Computed values

r2SCAN+U gives GeV2O4F2 in Pnma an electrons per atom (filled shells, O 2p) of 5.0, a band centre from the valence band top (filled shells, O 2p) of -4.28 eV, an electrons per atom (filled shells, F 2p) of 5.6 and a band centre from the valence band top (filled shells, F 2p) of -5.53 eV. r2SCAN predicts that ScCuZn in P6̄m2 has an electrons per atom (filled shells, Sc 3d) of 2.1, a band centre from the Fermi level (filled shells, Sc 3d) of -1.79 eV, an electrons per atom (filled shells, Cu 3d) of 9.7, a band centre from the Fermi level (filled shells, Cu 3d) of -3.14 eV, an electrons per atom (filled shells, Zn 3d) of 9.9 and a band centre from the Fermi level (filled shells, Zn 3d) of -7.26 eV. r2SCAN+rVV10 predicts that C₉H₈BrIOSe in P2₁ has an electrons per atom (filled shells, Se 4p) of 3.8, a band centre from the valence band top (filled shells, Se 4p) of -3.03 eV, an electrons per atom (filled shells, I 5p) of 4.9, a band centre from the valence band top (filled shells, I 5p) of -2.58 eV, an electrons per atom (filled shells, Br 4p) of 5.0 and a band centre from the valence band top (filled shells, Br 4p) of -3.26 eV. r2SCAN+rVV10 gives PtTe in P4₂/mmc an electrons per atom (filled shells, Pt 5d) of 9.0, a band centre from the Fermi level (filled shells, Pt 5d) of -2.75 eV, an electrons per atom (filled shells, Te 5s) of 1.8, a band centre from the Fermi level (filled shells, Te 5s) of -12.07 eV, an electrons per atom (filled shells, Te 5p) of 4.1 and a band centre from the Fermi level (filled shells, Te 5p) of -3.77 eV. r2SCAN gives Ba₆InGe₂ in Immm an electrons per atom (filled shells, Ge 4s) of 1.7, a band centre from the Fermi level (filled shells, Ge 4s) of -7.22 eV, an electrons per atom (filled shells, Ge 4p) of 4.0 and a band centre from the Fermi level (filled shells, Ge 4p) of -1.03 eV. r2SCAN gives Pd12PtCu6 in R-3 an electrons per atom (filled shells, Pd 4d) of 9.3, a band centre from the Fermi level (filled shells, Pd 4d) of -2.61 eV, an electrons per atom (filled shells, Pt 5d) of 9.0, a band centre from the Fermi level (filled shells, Pt 5d) of -2.98 eV, an electrons per atom (filled shells, Cu 3d) of 9.8 and a band centre from the Fermi level (filled shells, Cu 3d) of -2.02 eV. r2SCAN predicts that Th₂N₂Se in P3̄m1 has an electrons per atom (filled shells, Th 6d) of 1.9, a band centre from the valence band top (filled shells, Th 6d) of -2.57 eV, an electrons per atom (filled shells, Th 5f) of 0.6, a band centre from the valence band top (filled shells, Th 5f) of -1.49 eV, an electrons per atom (filled shells, N 2p) of 3.9 and a band centre from the valence band top (filled shells, N 2p) of -1.82 eV. r2SCAN gives CaYRh₂ in Fm3̄m an electrons per atom (filled shells, Y 4d) of 2.0, a band centre from the Fermi level (filled shells, Y 4d) of -2.22 eV, an electrons per atom (filled shells, Rh 4d) of 8.7 and a band centre from the Fermi level (filled shells, Rh 4d) of -1.96 eV. r2SCAN+rVV10 predicts that CuIn₂AsSe₂ in I4̄m2 has an electrons per atom (filled shells, Cu 3d) of 9.8, a band centre from the Fermi level (filled shells, Cu 3d) of -1.73 eV, an electrons per atom (filled shells, In 5s) of 1.0, a band centre from the Fermi level (filled shells, In 5s) of -6.52 eV, an electrons per atom (filled shells, In 5p) of 1.6 and an electrons per atom (filled shells, As 4s) of 1.5. r2SCAN+rVV10 gives LiTlInI₃ in P2₁/m an electrons per atom (filled shells, Tl 6s) of 2.0, a band centre from the valence band top (filled shells, Tl 6s) of -4.61 eV, an electrons per atom (filled shells, Tl 6p) of 0.9, an electrons per atom (filled shells, In 5s) of 1.9, a band centre from the valence band top (filled shells, In 5s) of -2.76 eV and an electrons per atom (filled shells, In 5p) of 1.0. r2SCAN predicts that BaPd5Ge2 in Immm has an electrons per atom (filled shells, Ba 5p) of 5.9, a band centre from the Fermi level (filled shells, Ba 5p) of -13.49 eV, an electrons per atom (filled shells, Pd 4d) of 9.4, a band centre from the Fermi level (filled shells, Pd 4d) of -3.16 eV, an electrons per atom (filled shells, Ge 4s) of 1.5 and a band centre from the Fermi level (filled shells, Ge 4s) of -9.13 eV. r2SCAN predicts that Rh2VAl in P4/mmm has an electrons per atom (filled shells, Rh 4d) of 8.4, a band centre from the Fermi level (filled shells, Rh 4d) of -3.25 eV, an electrons per atom (filled shells, V 3d) of 3.7, a band centre from the Fermi level (filled shells, V 3d) of -2.13 eV, an electrons per atom (filled shells, Al 3p) of 2.2 and a band centre from the Fermi level (filled shells, Al 3p) of -4.34 eV.